Computed values

Crystal	System	Theory	Mean Born dynamical charge of Mg [e]	Mean Born dynamical charge of Zr [e]	Mean Born dynamical charge of Hf [e]	Mean Born dynamical charge of O [e]
magnesium-doped Hf0.25Zr0.75O2, monoclinic P21/c polymorph, 3.12% cation-site substitution, 1.56% of O sites vacant as compensation	fully relaxed Zr24Hf7MgO63 supercell, one special quasi-random structure	r2SCAN+rVV10	2.28	5.24	5.19	-2.61